At the DFT (LDA) level, a sheet of ordered GeS₀.₂₅Te₀.₂₅Se₀.₅ (remark: doubtful: it includes the strain energy of another functional's geometry) shows an alloy formation energy referenced to the corresponding Ge₄SSe₃ and Ge₄STe₃ sheets of 12.82 meV/atom.